Ag3Ba2Se2S2 (No. 139) | DFT-LDA | calculated E_gap: 0.00 eV